First-principles data

Within HSE06, Ba2CaScSb2 (space group P-4m2) is found to have a lowest zone-center optical phonon frequency (negative if imaginary) of 45.79 1/cm.

wurtz-stannite CdAg$_2$SiS$_4$ ((010) biaxial strain, ε = +0.8%) was studied in PBEsol, where its lowest zone-center optical phonon frequency (negative if imaginary) equals 33.82 1/cm.

Within PBEsol, monoclinic MgSr$_5$S$_6$ (space group C2/m) (-2.4% uniaxial deformation along [010]) is found to have a lowest zone-center optical phonon frequency (negative if imaginary) of 95.34 1/cm.

monoclinic ordered SrNiRuSi$_{1.5}$Ge$_{0.5}$ (space group C2) ((001) biaxial strain, ε = +1.5%) was studied in PET-OMat-S (machine-learned potential), where its lowest zone-center optical phonon frequency (negative if imaginary) equals 100.2 1/cm.